Relaxed structures from a DFT study of Ti at the Σ9 (114)[1-10] symmetric tilt grain boundary in bcc W

They can include metastable forms and reference structures, such as a clean host or a free molecule. Learned potentials proposed many of the starting structures, and made any amorphous part.

A periodic cell (TiW135), relaxed in r2SCAN with the first 16 atoms held:
136
Lattice="8.9633 0 0 0 9.507 0 0 0 26.0919" pbc="T T T"
W 3.361 2.418 0.053
W 7.843 2.418 0.053
W 1.12 7.172 0.053
W 5.602 7.172 0.053
W 1.12 4.507 0.353
W 5.602 4.507 0.353
W 3.361 9.26 0.353
W 7.843 9.26 0.353
W 1.12 1.887 1.449
W 5.602 1.887 1.449
W 3.361 6.64 1.449
W 7.843 6.64 1.449
W 1.12 1.801 24.786
W 5.602 1.801 24.786
W 3.361 6.554 24.786
W 7.843 6.554 24.786
W 3.36 4.041 2.117
W 7.842 4.041 2.117
W 1.12 8.795 2.118
W 5.601 8.795 2.118
W 3.36 1.348 2.863
W 7.842 1.348 2.863
W 1.119 6.101 2.861
W 5.601 6.101 2.862
W 1.119 3.48 3.605
W 5.601 3.479 3.603
W 3.36 8.233 3.604
W 7.842 8.234 3.604
W 1.119 0.819 4.366
W 5.601 0.819 4.366
W 3.361 5.573 4.366
W 7.842 5.573 4.366
W 3.36 2.943 5.092
W 7.842 2.943 5.092
W 1.119 7.697 5.094
W 5.601 7.698 5.093
W 3.36 0.304 5.844
W 7.843 0.304 5.844
W 1.12 5.058 5.841
W 5.601 5.058 5.842
W 1.12 2.415 6.597
W 5.602 2.416 6.597
W 3.36 7.17 6.595
W 7.843 7.17 6.595
W 3.359 4.525 7.343
W 7.843 4.525 7.343
W 1.119 9.28 7.345
W 5.601 9.279 7.343
W 3.359 1.893 8.079
W 7.843 1.893 8.079
W 1.12 6.649 8.079
W 5.601 6.646 8.076
W 1.12 4.01 8.814
W 5.602 4.013 8.816
W 3.362 8.768 8.82
W 7.842 8.768 8.82
W 1.12 1.349 9.601
W 5.601 1.352 9.588
W 3.362 6.102 9.579
W 7.841 6.102 9.579
W 3.364 3.486 10.345
W 7.839 3.486 10.346
W 5.601 8.235 10.345
W 1.12 8.229 10.35
W 3.377 0.78 11.026
W 7.825 0.78 11.026
W 1.12 5.523 11.008
W 5.602 5.529 11.019
W 1.12 2.96 11.747
W 5.602 2.957 11.738
W 3.358 7.689 11.734
W 7.845 7.69 11.734
W 3.363 2.349 13.107
W 7.843 2.348 13.108
W 1.12 7.033 13.095
W 5.602 7.084 13.091
Ti 1.123 0.243 13.169
W 5.603 0.244 13.383
W 3.379 5.008 13.407
W 7.826 5.007 13.404
W 1.122 2.879 14.503
W 5.603 2.88 14.492
W 3.351 7.629 14.489
W 7.854 7.628 14.49
W 3.378 0.725 15.179
W 7.828 0.724 15.18
W 1.121 5.458 15.175
W 5.603 5.473 15.168
W 3.364 3.409 15.917
W 7.843 3.409 15.917
W 1.121 8.171 15.897
W 5.603 8.157 15.904
W 1.121 1.276 16.649
W 5.603 1.276 16.646
W 3.363 6.032 16.651
W 7.843 6.031 16.651
W 1.121 3.937 17.42
W 5.603 3.935 17.415
W 3.363 8.69 17.415
W 7.842 8.69 17.416
W 3.36 1.815 18.149
W 7.846 1.815 18.149
W 1.121 6.57 18.138
W 5.603 6.567 18.142
W 3.361 4.454 18.893
W 7.844 4.453 18.894
W 1.121 9.206 18.89
W 5.602 9.206 18.888
W 1.121 2.338 19.645
W 5.602 2.338 19.643
W 3.361 7.093 19.644
W 7.843 7.092 19.643
W 3.361 0.229 20.394
W 7.843 0.229 20.394
W 1.121 4.982 20.392
W 5.602 4.983 20.392
W 3.362 2.86 21.131
W 7.842 2.86 21.131
W 1.12 7.612 21.127
W 5.602 7.614 21.127
W 1.121 0.738 21.868
W 5.602 0.737 21.867
W 3.363 5.492 21.868
W 7.843 5.492 21.868
W 1.121 3.4 22.635
W 5.602 3.399 22.634
W 3.361 8.152 22.634
W 7.843 8.152 22.634
W 3.361 1.264 23.401
W 7.842 1.264 23.401
W 1.12 6.019 23.397
W 5.602 6.018 23.398
W 3.361 3.976 24.072
W 7.844 3.976 24.072
W 1.121 8.728 24.07
W 5.603 8.728 24.07

A periodic cell (TiW135), relaxed in r2SCAN with the first 16 atoms held:
136
Lattice="8.9633 0 0 0 9.507 0 0 0 26.0919" pbc="T T T"
W 3.361 2.418 0.053
W 7.843 2.418 0.053
W 1.12 7.172 0.053
W 5.602 7.172 0.053
W 1.12 4.507 0.353
W 5.602 4.507 0.353
W 3.361 9.26 0.353
W 7.843 9.26 0.353
W 1.12 1.887 1.449
W 5.602 1.887 1.449
W 3.361 6.64 1.449
W 7.843 6.64 1.449
W 1.12 1.801 24.786
W 5.602 1.801 24.786
W 3.361 6.554 24.786
W 7.843 6.554 24.786
W 3.36 4.042 2.118
W 7.842 4.042 2.116
W 1.12 8.797 2.116
W 5.601 8.797 2.117
W 7.842 1.349 2.866
W 3.36 1.351 2.864
W 1.12 6.104 2.862
W 5.6 6.104 2.862
W 1.119 3.484 3.604
W 5.601 3.484 3.604
W 3.36 8.237 3.605
W 7.842 8.237 3.602
W 1.119 0.824 4.369
W 5.601 0.824 4.369
W 3.36 5.576 4.37
W 7.842 5.576 4.368
W 3.36 2.948 5.096
W 7.842 2.95 5.09
W 1.118 7.703 5.093
W 5.603 7.703 5.093
W 3.361 0.308 5.844
W 1.118 5.063 5.841
W 5.603 5.063 5.841
W 7.842 0.313 5.851
W 1.122 2.421 6.595
W 5.599 2.422 6.595
W 3.36 7.173 6.596
W 7.842 7.177 6.59
W 3.36 4.529 7.349
W 1.122 9.281 7.346
W 5.599 9.282 7.346
W 7.842 4.524 7.356
W 3.36 1.895 8.081
W 7.842 1.893 8.069
W 1.121 6.652 8.076
W 5.599 6.652 8.076
W 1.126 4.024 8.817
W 5.595 4.024 8.817
W 3.361 8.774 8.82
W 7.843 8.765 8.821
W 1.112 1.364 9.586
W 5.609 1.365 9.586
W 3.36 6.117 9.584
W 7.842 6.136 9.574
W 3.36 3.492 10.35
Ti 7.842 3.509 10.385
W 1.124 8.251 10.356
W 5.597 8.251 10.356
W 3.36 0.777 11.019
W 7.842 0.781 11.019
W 1.118 5.53 11.012
W 5.602 5.53 11.012
W 1.138 2.952 11.749
W 5.583 2.952 11.75
W 3.361 7.704 11.739
W 7.842 7.71 11.739
W 3.361 2.332 13.091
W 7.843 2.335 13.088
W 1.12 7.085 13.095
W 5.602 7.085 13.095
W 1.129 0.242 13.402
W 5.597 0.242 13.401
W 3.362 5.005 13.418
W 7.844 5.001 13.404
W 1.119 2.863 14.497
W 5.606 2.863 14.497
W 3.362 7.616 14.492
W 7.844 7.617 14.49
W 3.363 0.709 15.161
W 7.844 0.71 15.157
W 1.122 5.462 15.161
W 5.604 5.462 15.161
W 3.363 3.401 15.905
W 7.845 3.402 15.91
W 1.122 8.155 15.908
W 5.604 8.155 15.908
W 1.121 1.27 16.649
W 5.604 1.27 16.65
W 3.362 6.024 16.651
W 7.844 6.025 16.651
W 1.121 3.931 17.413
W 5.603 3.931 17.413
W 3.362 8.683 17.412
W 7.844 8.684 17.411
W 3.362 1.806 18.138
W 7.844 1.806 18.138
W 1.121 6.56 18.139
W 5.603 6.56 18.139
W 3.362 4.446 18.888
W 7.843 4.446 18.889
W 1.121 9.2 18.888
W 5.603 9.2 18.888
W 1.12 2.333 19.643
W 5.602 2.333 19.643
W 3.361 7.087 19.643
W 7.843 7.087 19.643
W 3.361 0.224 20.391
W 7.843 0.224 20.391
W 1.121 4.977 20.391
W 5.602 4.977 20.391
W 3.361 2.855 21.126
W 7.843 2.854 21.126
W 1.121 7.609 21.126
W 5.602 7.609 21.126
W 1.121 0.734 21.866
W 5.603 0.734 21.866
W 3.362 5.488 21.866
W 7.843 5.488 21.866
W 1.121 3.396 22.633
W 5.602 3.396 22.633
W 3.361 8.149 22.633
W 7.843 8.15 22.633
W 3.361 1.262 23.399
W 7.842 1.262 23.398
W 1.12 6.016 23.398
W 5.602 6.016 23.398
W 3.361 3.973 24.069
W 7.843 3.973 24.069
W 1.121 8.727 24.069
W 5.602 8.727 24.069

A periodic cell (TiW135), relaxed in r2SCAN with the first 16 atoms held:
136
Lattice="8.9633 0 0 0 9.507 0 0 0 26.0919" pbc="T T T"
W 3.361 2.418 0.053
W 7.843 2.418 0.053
W 1.12 7.172 0.053
W 5.602 7.172 0.053
W 1.12 4.507 0.353
W 5.602 4.507 0.353
W 3.361 9.26 0.353
W 7.843 9.26 0.353
W 1.12 1.887 1.449
W 5.602 1.887 1.449
W 3.361 6.64 1.449
W 7.843 6.64 1.449
W 1.12 1.801 24.786
W 5.602 1.801 24.786
W 3.361 6.554 24.786
W 7.843 6.554 24.786
W 3.36 4.043 2.118
W 7.842 4.043 2.118
W 1.12 8.796 2.119
W 5.601 8.796 2.119
W 3.36 1.35 2.864
W 7.842 1.35 2.864
W 1.119 6.104 2.864
W 5.601 6.104 2.864
W 1.119 3.483 3.606
W 5.601 3.483 3.605
W 3.36 8.236 3.606
W 7.842 8.236 3.605
W 1.12 0.823 4.368
W 5.601 0.823 4.368
W 3.36 5.576 4.369
W 7.842 5.576 4.368
W 3.36 2.948 5.096
W 7.842 2.948 5.096
W 1.119 7.702 5.096
W 5.601 7.702 5.096
W 3.361 0.31 5.845
W 7.842 0.31 5.845
W 1.12 5.063 5.845
W 5.602 5.063 5.845
W 1.12 2.422 6.599
W 5.602 2.422 6.599
W 3.361 7.176 6.599
W 7.843 7.176 6.599
W 3.36 4.532 7.348
W 7.842 4.532 7.347
W 1.12 9.286 7.347
W 5.601 9.286 7.348
W 3.36 1.901 8.082
W 7.842 1.901 8.082
W 1.12 6.654 8.082
W 5.601 6.654 8.082
W 1.12 4.023 8.823
W 5.602 4.023 8.823
W 3.361 8.776 8.822
W 7.843 8.777 8.822
W 1.12 1.361 9.59
W 5.601 1.361 9.59
W 3.361 6.113 9.59
W 7.842 6.114 9.591
W 3.361 3.494 10.358
W 7.842 3.495 10.353
W 1.12 8.248 10.354
W 5.601 8.248 10.354
W 3.361 0.786 11.027
W 7.842 0.787 11.024
W 1.118 5.539 11.026
W 5.603 5.539 11.026
W 1.116 2.958 11.739
W 5.606 2.958 11.739
W 3.361 7.713 11.739
W 7.843 7.718 11.741
W 3.362 2.343 13.105
W 7.843 2.332 13.109
W 1.119 7.092 13.099
W 5.605 7.092 13.099
W 1.13 0.254 13.406
W 5.596 0.253 13.406
W 3.363 5.012 13.392
W 7.846 5.011 13.361
W 1.127 2.864 14.488
W 5.597 2.864 14.488
W 3.363 7.621 14.492
W 7.844 7.626 14.494
W 3.362 0.709 15.164
W 7.844 0.705 15.166
W 1.115 5.461 15.163
W 5.611 5.461 15.163
W 3.363 3.403 15.91
Ti 7.844 3.401 15.9
W 1.126 8.156 15.906
W 5.6 8.157 15.906
W 3.363 6.026 16.647
W 1.116 1.275 16.651
W 5.609 1.275 16.651
W 7.844 6.039 16.659
W 1.13 3.931 17.418
W 5.595 3.932 17.418
W 3.362 8.681 17.412
W 7.844 8.673 17.411
W 3.363 1.801 18.141
W 1.124 6.559 18.141
W 5.601 6.559 18.141
W 7.844 1.798 18.154
W 3.362 4.445 18.884
W 7.844 4.441 18.877
W 1.124 9.196 18.889
W 5.6 9.195 18.888
W 1.123 2.333 19.645
W 5.6 2.334 19.645
W 3.361 7.084 19.642
W 7.843 7.088 19.649
W 3.362 0.223 20.39
W 7.843 0.227 20.381
W 1.12 4.978 20.393
W 5.603 4.978 20.394
W 3.362 2.855 21.125
W 7.843 2.857 21.132
W 1.119 7.61 21.126
W 5.604 7.61 21.126
W 1.121 0.735 21.865
W 5.603 0.734 21.864
W 3.362 5.488 21.863
W 7.843 5.487 21.866
W 1.121 3.397 22.633
W 5.602 3.397 22.633
W 3.361 8.15 22.633
W 7.843 8.15 22.636
W 3.361 1.263 23.398
W 7.842 1.262 23.393
W 1.12 6.015 23.401
W 5.601 6.015 23.401
W 3.361 3.973 24.069
W 7.843 3.973 24.071
W 1.121 8.727 24.07
W 5.602 8.727 24.07

A periodic cell (TiW135), relaxed in r2SCAN with the first 16 atoms held:
136
Lattice="8.9633 0 0 0 9.507 0 0 0 26.0919" pbc="T T T"
W 3.361 2.418 0.053
W 7.843 2.418 0.053
W 1.12 7.172 0.053
W 5.602 7.172 0.053
W 1.12 4.507 0.353
W 5.602 4.507 0.353
W 3.361 9.26 0.353
W 7.843 9.26 0.353
W 1.12 1.887 1.449
W 5.602 1.887 1.449
W 3.361 6.64 1.449
W 7.843 6.64 1.449
W 1.12 1.801 24.786
W 5.602 1.801 24.786
W 3.361 6.554 24.786
W 7.843 6.554 24.786
W 3.36 4.043 2.118
W 7.842 4.043 2.118
W 1.119 8.796 2.118
W 5.601 8.796 2.118
W 3.36 1.351 2.863
W 7.841 1.351 2.863
W 1.119 6.104 2.864
W 5.601 6.104 2.864
W 1.119 3.483 3.605
W 5.601 3.483 3.605
W 3.36 8.236 3.605
W 7.842 8.236 3.605
W 1.12 0.823 4.367
W 5.601 0.823 4.368
W 3.36 5.577 4.368
W 7.842 5.577 4.368
W 3.36 2.949 5.095
W 7.842 2.949 5.095
W 1.119 7.702 5.095
W 5.601 7.702 5.095
W 3.361 0.31 5.844
W 7.842 0.31 5.844
W 1.12 5.064 5.845
W 5.602 5.063 5.845
W 1.12 2.423 6.597
W 5.602 2.423 6.597
W 3.361 7.176 6.598
W 7.842 7.176 6.598
W 3.36 4.532 7.346
W 7.842 4.532 7.347
W 1.12 9.286 7.345
W 5.601 9.286 7.346
W 3.36 1.902 8.079
W 7.842 1.902 8.079
W 1.12 6.655 8.081
W 5.601 6.655 8.081
W 1.12 4.023 8.822
W 5.602 4.023 8.822
W 3.361 8.777 8.82
W 7.842 8.777 8.82
W 1.12 1.361 9.585
W 5.601 1.361 9.587
W 3.361 6.114 9.59
W 7.842 6.114 9.59
W 3.36 3.495 10.354
W 7.843 3.495 10.354
W 1.12 8.249 10.353
W 5.602 8.248 10.355
W 3.361 0.787 11.018
W 7.842 0.787 11.018
W 1.12 5.54 11.024
W 5.601 5.539 11.025
W 1.121 2.956 11.74
W 5.602 2.953 11.741
W 3.36 7.715 11.741
W 7.844 7.715 11.741
W 3.361 2.339 13.096
W 7.844 2.339 13.097
W 1.121 7.093 13.094
W 5.603 7.096 13.098
W 5.604 0.253 13.447
W 3.365 5.009 13.397
W 7.844 5.009 13.396
W 1.122 0.262 13.452
W 1.122 2.873 14.485
W 5.603 2.872 14.493
W 3.364 7.615 14.493
W 7.843 7.615 14.493
W 3.37 0.707 15.154
W 7.838 0.707 15.153
W 1.122 5.47 15.162
W 5.604 5.464 15.158
W 3.355 3.395 15.913
W 7.853 3.395 15.913
W 1.122 8.137 15.909
W 5.604 8.15 15.913
Ti 1.122 1.269 16.654
W 5.604 1.27 16.652
W 3.366 6.021 16.651
W 7.84 6.022 16.652
W 1.121 3.932 17.414
W 5.603 3.931 17.41
W 3.354 8.685 17.41
W 7.852 8.685 17.41
W 3.371 1.808 18.147
W 7.836 1.807 18.147
W 1.122 6.551 18.14
W 5.603 6.557 18.139
W 3.364 4.445 18.89
W 7.842 4.444 18.89
W 1.121 9.198 18.893
W 5.603 9.194 18.89
W 1.121 2.332 19.64
W 5.603 2.33 19.637
W 3.363 7.083 19.643
W 7.842 7.083 19.643
W 3.363 0.224 20.389
W 7.842 0.224 20.389
W 1.121 4.979 20.393
W 5.603 4.974 20.39
W 3.36 2.856 21.13
W 7.845 2.856 21.13
W 1.121 7.612 21.119
W 5.603 7.607 21.125
W 1.121 0.736 21.869
W 5.603 0.734 21.864
W 3.361 5.489 21.866
W 7.845 5.489 21.866
W 1.121 3.397 22.634
W 5.603 3.396 22.628
W 3.361 8.15 22.631
W 7.843 8.15 22.632
W 3.361 1.263 23.397
W 7.842 1.263 23.397
W 1.12 6.015 23.399
W 5.602 6.015 23.399
W 3.362 3.973 24.072
W 7.843 3.974 24.072
W 1.121 8.725 24.067
W 5.603 8.727 24.069

A periodic cell (TiW135), relaxed in r2SCAN with the first 16 atoms held:
136
Lattice="8.9633 0 0 0 9.507 0 0 0 26.0919" pbc="T T T"
W 3.361 2.418 0.053
W 7.843 2.418 0.053
W 1.12 7.172 0.053
W 5.602 7.172 0.053
W 1.12 4.507 0.353
W 5.602 4.507 0.353
W 3.361 9.26 0.353
W 7.843 9.26 0.353
W 1.12 1.887 1.449
W 5.602 1.887 1.449
W 3.361 6.64 1.449
W 7.843 6.64 1.449
W 1.12 1.801 24.786
W 5.602 1.801 24.786
W 3.361 6.554 24.786
W 7.843 6.554 24.786
W 3.36 4.042 2.119
W 7.842 4.042 2.119
W 1.12 8.796 2.119
W 5.601 8.796 2.119
W 3.36 1.35 2.865
W 7.842 1.351 2.865
W 1.119 6.103 2.864
W 5.601 6.103 2.863
W 1.12 3.482 3.606
W 5.601 3.482 3.606
W 3.36 8.236 3.607
W 7.842 8.236 3.606
W 1.12 0.822 4.369
W 5.601 0.822 4.369
W 3.361 5.576 4.369
W 7.842 5.576 4.368
W 3.36 2.946 5.097
W 7.842 2.947 5.097
W 1.12 7.701 5.096
W 5.601 7.701 5.096
W 3.361 0.308 5.848
W 7.843 0.309 5.847
W 1.12 5.062 5.845
W 5.601 5.062 5.845
W 1.12 2.421 6.601
W 5.602 2.421 6.601
W 3.361 7.175 6.599
W 7.843 7.175 6.599
W 3.36 4.531 7.349
W 7.842 4.531 7.348
W 1.12 9.285 7.349
W 5.601 9.285 7.349
W 3.361 1.898 8.087
W 7.842 1.898 8.086
W 1.12 6.654 8.081
W 5.601 6.654 8.081
W 1.121 4.02 8.822
W 5.601 4.02 8.822
W 3.361 8.777 8.829
W 7.843 8.776 8.826
W 1.121 1.359 9.597
W 5.601 1.359 9.598
W 3.361 6.114 9.587
W 7.842 6.112 9.584
W 3.361 3.496 10.357
W 7.843 3.494 10.353
W 1.12 8.246 10.352
W 5.601 8.246 10.352
W 3.361 0.783 11.042
W 7.843 0.785 11.042
W 1.12 5.54 11.019
W 5.602 5.541 11.018
W 1.121 2.968 11.743
W 5.602 2.969 11.743
W 3.361 7.711 11.748
W 7.843 7.706 11.74
W 3.363 2.345 13.099
W 7.844 2.355 13.102
W 1.117 7.088 13.095
W 5.606 7.088 13.095
W 1.066 0.251 13.316
W 5.661 0.252 13.308
W 3.362 5.013 13.401
W 7.844 5.013 13.406
W 1.133 2.866 14.494
W 5.592 2.867 14.494
W 3.362 7.58 14.491
W 7.843 7.623 14.493
Ti 3.363 0.694 15.139
W 7.843 0.714 15.153
W 1.116 5.46 15.165
W 5.608 5.461 15.165
W 3.363 3.398 15.913
W 7.844 3.405 15.904
W 1.13 8.16 15.899
W 5.594 8.16 15.9
W 3.362 6.018 16.647
W 7.844 6.024 16.649
W 1.114 1.27 16.652
W 5.611 1.27 16.652
W 1.12 3.928 17.412
W 5.604 3.928 17.412
W 3.361 8.679 17.41
W 7.844 8.676 17.41
W 3.362 1.802 18.13
W 7.844 1.803 18.13
W 1.12 6.556 18.138
W 5.604 6.556 18.139
W 3.362 4.446 18.892
W 7.843 4.443 18.887
W 1.119 9.2 18.884
W 5.604 9.2 18.884
W 1.121 2.333 19.645
W 5.602 2.333 19.645
W 3.361 7.09 19.634
W 7.843 7.086 19.64
W 3.361 0.224 20.391
W 7.843 0.223 20.387
W 1.122 4.979 20.387
W 5.601 4.979 20.387
W 3.361 2.855 21.125
W 7.843 2.855 21.121
W 1.121 7.608 21.123
W 5.602 7.609 21.123
W 1.121 0.734 21.864
W 5.602 0.734 21.864
W 3.362 5.488 21.866
W 7.843 5.488 21.865
W 1.12 3.396 22.634
W 5.602 3.396 22.634
W 3.361 8.149 22.628
W 7.843 8.15 22.631
W 3.36 1.261 23.4
W 7.842 1.261 23.398
W 1.12 6.017 23.396
W 5.602 6.017 23.396
W 3.361 3.973 24.068
W 7.843 3.973 24.068
W 1.121 8.726 24.068
W 5.602 8.726 24.068

A periodic cell (TiW135), relaxed in r2SCAN with the first 16 atoms held:
136
Lattice="8.9633 0 0 0 9.507 0 0 0 26.0919" pbc="T T T"
W 3.361 2.418 0.053
W 7.843 2.418 0.053
W 1.12 7.172 0.053
W 5.602 7.172 0.053
W 1.12 4.507 0.353
W 5.602 4.507 0.353
W 3.361 9.26 0.353
W 7.843 9.26 0.353
W 1.12 1.887 1.449
W 5.602 1.887 1.449
W 3.361 6.64 1.449
W 7.843 6.64 1.449
W 1.12 1.801 24.786
W 5.602 1.801 24.786
W 3.361 6.554 24.786
W 7.843 6.554 24.786
W 3.36 4.04 2.12
W 7.842 4.039 2.122
W 1.12 8.794 2.119
W 5.6 8.794 2.12
W 3.36 1.348 2.864
W 7.842 1.346 2.865
W 1.119 6.101 2.863
W 5.601 6.101 2.863
W 1.118 3.479 3.603
W 5.601 3.479 3.603
W 3.36 8.232 3.609
W 7.842 8.233 3.607
W 1.12 0.818 4.368
W 5.6 0.818 4.368
W 3.36 5.572 4.367
W 7.842 5.572 4.369
W 3.36 2.94 5.098
W 7.842 2.94 5.101
W 1.12 7.696 5.097
W 5.601 7.696 5.097
W 3.361 0.303 5.846
W 7.842 0.302 5.85
W 1.121 5.058 5.844
W 5.6 5.058 5.844
W 1.122 2.416 6.59
W 5.599 2.416 6.591
W 3.361 7.171 6.604
W 7.842 7.167 6.597
W 3.36 4.522 7.342
W 7.842 4.519 7.345
W 1.119 9.278 7.347
W 5.602 9.278 7.347
W 3.36 1.883 8.097
W 7.842 1.885 8.095
W 1.118 6.641 8.077
W 5.603 6.641 8.077
W 1.119 4.011 8.816
W 5.602 4.011 8.816
W 3.36 8.765 8.83
W 7.842 8.758 8.824
W 1.109 1.353 9.579
W 5.611 1.352 9.579
W 3.36 6.093 9.58
W 7.842 6.103 9.585
W 3.36 3.475 10.351
W 7.842 3.49 10.355
W 1.129 8.237 10.352
W 5.591 8.236 10.352
W 7.842 0.777 11.03
W 1.11 5.527 11.015
W 5.609 5.526 11.015
Ti 3.359 0.753 11.092
W 1.123 2.955 11.733
W 5.599 2.954 11.733
W 3.36 7.623 11.739
W 7.842 7.705 11.743
W 7.843 2.346 13.099
W 3.361 2.38 13.105
W 1.115 7.09 13.095
W 5.608 7.091 13.094
W 1.09 0.261 13.39
W 5.635 0.262 13.393
W 3.363 5.014 13.425
W 7.844 5.005 13.406
W 1.12 2.875 14.492
W 5.605 2.876 14.492
W 3.362 7.636 14.484
W 7.844 7.622 14.494
W 3.363 0.725 15.143
W 7.844 0.719 15.162
W 1.122 5.474 15.165
W 5.603 5.474 15.165
W 3.363 3.413 15.911
W 7.844 3.41 15.911
W 1.123 8.166 15.906
W 5.603 8.166 15.906
W 1.124 1.279 16.648
W 5.601 1.279 16.648
W 3.363 6.035 16.65
W 7.844 6.032 16.653
W 1.122 3.937 17.413
W 5.603 3.938 17.413
W 3.362 8.695 17.407
W 7.844 8.692 17.413
W 3.362 1.813 18.136
W 7.844 1.812 18.139
W 1.122 6.568 18.139
W 5.603 6.568 18.139
W 3.362 4.454 18.889
W 7.844 4.453 18.89
W 1.122 9.206 18.887
W 5.602 9.206 18.887
W 1.121 2.339 19.642
W 5.602 2.339 19.642
W 3.361 7.093 19.642
W 7.843 7.093 19.643
W 3.361 0.229 20.391
W 7.843 0.229 20.391
W 1.121 4.983 20.391
W 5.602 4.983 20.391
W 3.362 2.86 21.125
W 7.843 2.86 21.125
W 1.121 7.613 21.125
W 5.602 7.613 21.125
W 1.121 0.738 21.866
W 5.603 0.738 21.865
W 3.362 5.492 21.866
W 7.843 5.491 21.866
W 1.121 3.399 22.633
W 5.602 3.399 22.633
W 3.361 8.153 22.633
W 7.843 8.153 22.633
W 3.361 1.265 23.398
W 7.842 1.265 23.398
W 1.12 6.018 23.398
W 5.602 6.018 23.398
W 3.362 3.974 24.069
W 7.843 3.975 24.07
W 1.121 8.728 24.069
W 5.603 8.728 24.069

A periodic cell (TiW135), relaxed in r2SCAN with the first 16 atoms held:
136
Lattice="8.9633 0 0 0 9.507 0 0 0 26.0919" pbc="T T T"
W 3.361 2.418 0.053
W 7.843 2.418 0.053
W 1.12 7.172 0.053
W 5.602 7.172 0.053
W 1.12 4.507 0.353
W 5.602 4.507 0.353
W 3.361 9.26 0.353
W 7.843 9.26 0.353
W 1.12 1.887 1.449
W 5.602 1.887 1.449
W 3.361 6.64 1.449
W 7.843 6.64 1.449
W 1.12 1.801 24.786
W 5.602 1.801 24.786
W 3.361 6.554 24.786
W 7.843 6.554 24.786
W 3.36 4.043 2.118
W 7.842 4.043 2.119
W 1.12 8.796 2.119
W 5.601 8.796 2.118
W 3.36 1.35 2.865
W 7.842 1.35 2.864
W 1.12 6.104 2.865
W 5.6 6.104 2.865
W 1.119 3.484 3.606
W 5.601 3.483 3.606
W 3.36 8.236 3.605
W 7.842 8.236 3.606
W 1.12 0.823 4.369
W 5.601 0.823 4.369
W 3.36 5.577 4.371
W 7.842 5.576 4.37
W 3.36 2.949 5.095
W 7.842 2.947 5.096
W 1.119 7.702 5.097
W 5.601 7.702 5.097
W 3.361 0.309 5.847
W 7.842 0.31 5.846
W 1.119 5.062 5.846
W 5.602 5.063 5.846
W 1.12 2.423 6.598
W 5.601 2.424 6.598
W 3.361 7.173 6.599
W 7.842 7.174 6.6
W 1.119 9.286 7.349
W 5.601 9.286 7.349
W 3.36 4.531 7.35
W 7.842 4.531 7.35
W 3.36 1.903 8.074
W 7.842 1.903 8.083
W 1.121 6.654 8.085
W 5.599 6.654 8.085
W 1.123 4.024 8.824
W 5.599 4.024 8.824
W 3.361 8.783 8.829
W 7.842 8.772 8.818
W 1.115 1.36 9.585
W 5.606 1.36 9.585
W 3.36 6.116 9.598
W 7.842 6.111 9.593
W 3.361 3.485 10.365
W 7.842 3.494 10.362
W 1.117 8.246 10.359
W 5.604 8.246 10.36
W 3.36 0.786 11
W 7.842 0.778 11.016
W 1.124 5.535 11.034
W 5.597 5.535 11.034
W 1.116 2.945 11.742
W 5.605 2.944 11.741
W 3.361 7.723 11.746
W 7.842 7.71 11.737
Ti 3.361 2.286 13.094
W 7.843 2.329 13.096
W 1.118 7.098 13.097
W 5.604 7.098 13.097
W 1.14 0.275 13.431
W 5.586 0.274 13.433
W 3.362 5.035 13.398
W 7.844 5.005 13.389
W 1.119 2.857 14.487
W 5.605 2.856 14.487
W 3.362 7.607 14.493
W 7.844 7.627 14.491
W 3.362 0.708 15.173
W 7.844 0.711 15.168
W 1.12 5.464 15.152
W 5.605 5.464 15.152
W 3.363 3.398 15.885
W 7.844 3.405 15.899
W 1.117 8.152 15.908
W 5.608 8.152 15.908
W 3.362 6.028 16.649
W 7.844 6.023 16.644
W 1.119 1.275 16.653
W 5.606 1.275 16.653
W 1.124 3.934 17.41
W 5.6 3.933 17.41
W 3.362 8.687 17.404
W 7.844 8.683 17.415
W 3.362 1.811 18.142
W 7.844 1.81 18.136
W 1.123 6.561 18.137
W 5.601 6.561 18.137
W 3.362 4.446 18.883
W 7.843 4.448 18.883
W 1.121 9.202 18.887
W 5.602 9.202 18.887
W 1.121 2.336 19.643
W 5.602 2.336 19.643
W 3.361 7.088 19.644
W 7.843 7.087 19.641
W 3.361 0.224 20.387
W 7.843 0.226 20.389
W 1.12 4.978 20.39
W 5.603 4.978 20.39
W 3.361 2.856 21.126
W 7.843 2.855 21.125
W 1.12 7.61 21.125
W 5.603 7.61 21.125
W 1.121 0.735 21.865
W 5.602 0.735 21.865
W 3.361 5.489 21.863
W 7.843 5.488 21.864
W 1.12 3.398 22.632
W 5.602 3.397 22.633
W 3.361 8.15 22.634
W 7.843 8.15 22.632
W 3.361 1.263 23.396
W 7.842 1.263 23.397
W 1.12 6.017 23.398
W 5.601 6.016 23.398
W 3.361 3.973 24.069
W 7.843 3.974 24.068
W 1.121 8.727 24.069
W 5.602 8.727 24.069
